DFT results

With r2SCAN+rVV10, we obtain for hexagonal NbN(10-12) deposited on SrSnO3(010), fit 2 (remark: this method failed a lab check: work of separation) a W_sep of 3.59 J/m2.
Calculations on NiAl(110) deposited on TaB(010) with r2SCAN+rVV10 yield a W_sep of 4.34 J/m2, a smallest cross-interface atomic separation of 2.13 Å and a contact potential difference of 0.494 eV.